With MACE-MPA-0 (machine-learned potential), we obtain for SnPbS2 (P4/mmm) (remark: doubtful: the cell and its end members may not have kept one structure) a mixing energy relative to PbS and SnS in the Fm3̄m structure of 4.829 meV per atom.